First-principles data

At the ωB97M-V//ωB97X-D3(BJ) level, the gas-phase dissociative electron attachment e⁻ + Mg(allyl) → Mg + allyl⁻ (remark: not checked against measurements) shows a thermochemical reaction threshold ΔE(0 K) of -0.11 eV. According to PBE0-D3(BJ)//ωB97X-D3(BJ), the gas-phase dissociative electron attachment e⁻ + GeMe3(OSiH3) → GeMe2(OSiH3)⁻ + CH3 (remark: not checked against measurements) has a thermochemical reaction threshold ΔE(0 K) of 1.62 eV.